Simulation summary

## InAs (indium arsenide) (F-43m, no. 216), (111) ISF, 2% in-plane biaxial compression
HSE06 on r²SCAN geometries results
remark: not checked against measurements
fault energy: 21.2 mJ/m²

## an O vacancy with added H near the interface of amorphous HfO2 on amorphous In3GaZn2O8, 2.0 Å into the amorphous HfO2 from interface 1
r2SCAN results
remark: one site in one model; shallow levels aren't counted; the passivant doesn't stay bonded at the defect; its depth differs with its charge
stable charge across the gap of amorphous In3GaZn2O8: 3 e

## 4H-silicon carbide, Mg<sub>Si</sub> defect, 4H polytype, charge -1, spin 1/2, on the quasi-cubic site of Si, about Cs symmetry, nucleus: C with 3 Si at 1.82 to 1.83 Å and 1 Mg at 2.08 Å, 3.45 Å from the atom with the most spin, mean of 2 alike
PBEsol on HSE06 geometries results
remark: a mean over unlike nuclei or directions
isotropic ¹³C hyperfine coupling a: 4.71 MHz
axial ¹³C hyperfine coupling b (A∥ = a + 2b): 7.72 MHz
net spin on the atom (in its Voronoi cell): 0.079 electrons

## H/Si<sub>0.5</sub>Ge<sub>0.5</sub>(100)-(2×1) with 1 H on every dimer atom, reaction Si-H* + WF6 → Si-WF5* + HF (ligand exchange on a hydrogen-ended surface), 1.22 nm² simulation cell
transition-state theory on HSE06-D3(BJ)//r²SCAN+rVV10 results
remark: not checked against measurements; a higher saddle may lie on the way; one random arrangement of the alloy
log10 of the rate of crossing the barrier in s⁻¹ (from the gas at 1 Torr, per free site, 100 °C): -17.2
log10 of the rate of crossing the barrier in s⁻¹ (from the gas at 1 Torr, per free site, 200 °C): -13.2
log10 of the rate of crossing the barrier in s⁻¹ (from the gas at 1 Torr, per free site, 300 °C): -10.6
log10 of the rate of crossing the barrier in s⁻¹ (from the gas at 1 Torr, per free site, 400 °C): -8.7
log10 of the rate constant of crossing the barrier in s⁻¹ (from the adsorbed state, 100 °C): -11.4
log10 of the rate constant of crossing the barrier in s⁻¹ (from the adsorbed state, 200 °C): -6.4

## [Pt(C<sub>3</sub>H<sub>2</sub>O<sub>4</sub>)(H<sub>2</sub>O)<sub>2</sub>](aq), square planar, singlet, ligand bound by 2 carboxyl O; ligand, in any protonation state: malonate
ωB97M-V/SMD//B3LYP-D4 with no outer waters results
remark: a structure keeps a stray imaginary mode
HOMO energy: -9.637 eV
LUMO energy (may be a diffuse state): 0.557 eV
continuum solvation energy: -187.0 kJ/mol
dipole moment: 17.99 D

## Ru (ruthenium) (P6<sub>3</sub>/mmc, no. 194), step along the [-12-10] direction, of the type produced by an offcut toward (0001), on the (10-11)-oriented surface, one-layer step derived from non-reconstructed vicinal (10-12), 6.0 Å terraces capped by a narrowly spaced plane pair, second most energetically favorable edge termination at the PBEsol level, its lowest-coordination site being Ru with 7 nearest neighbors
r²SCAN+rVV10 on rescaled PBEsol geometries results
remark: this method missed its lab check; run without spin, though a magnetic state lies lower; depends on the convention for the terraces' area, here their perpendicular projection
step formation energy per period: 470 meV
step formation energy per length: 174.2 meV/Å

## amorphous SiO2 with 4.1 OH per nm², reaction FC6H4NH2 → C6H5FN* + H* (by N-H scission, opening one of the surface's Si-O bonds), 1.45 nm² cell
optB88-vdW//r²SCAN+rVV10 results
remark: r2SCAN+rVV10 missed its lab check on barriers; one patch of a glass that a learned potential made; the slab has a lower form
activation barrier (from the adsorbed state): 1.83 eV
transition-state energy (relative to the separated reactants): 0.49 eV

## substitution of C<sub>2</sub>H<sub>3</sub>N<sub>3</sub> for H<sub>2</sub>O in aqueous [Co(H<sub>2</sub>O)<sub>6</sub>]²⁺ to form [Co(C<sub>2</sub>H<sub>3</sub>N<sub>3</sub>)(H<sub>2</sub>O)<sub>5</sub>]²⁺, ligand, in any protonation state: 1,2,3-triazole
LC-ωPBE-D3(BJ)/SMD//B3LYP-D4 with no outer waters results
remark: the same calculation in ωB97M-V/SMD missed its lab check; the method's mean absolute error on like measurements is 8.8 log units
log10 of the binding constant at 25 °C: 1.6